According to LAK on r2SCAN geometries, SiC (polytype 3C, space group F-43m, dopant V, C-site dopant occupancy 3.12%, concentration 1.5×10²¹ cm⁻³) (periodically repeated neutral impurity with 3m point symmetry, at the pure host's r2SCAN lattice constants, SOC not included) (remark: not checked against measurements; the valence band edge is ill-defined) has a computed centroid of the second-lowest majority-spin V-d-derived gap state relative to E_VBM of 1.44 eV, a computed bottom of the second-lowest majority-spin V d level in the gap (above the valence band edge) of 1.15 eV, a computed top of the second-lowest majority-spin V d level in the gap (above the valence band edge) of 1.60 eV, a percentage occupation of the second-lowest majority-spin V d-derived level in the band gap of 100 % and a share on V of the second-lowest majority-spin V d level in the gap of 63 %.